Calculated properties

With r²SCAN, we obtain for La2In3Sn3 [Pmmm] a reflectance at a wavelength of 450 nm of 64 %, a reflectance at a wavelength of 550 nm of 70 %, a reflectance at a wavelength of 633 nm of 72 % and a reflectance at a wavelength of 650 nm of 72 %.